Task: estimate the r²SCAN result for tetragonal calcium germanide Ca3Ge2 in No. 127.
Answer: E_form -0.66 eV per atom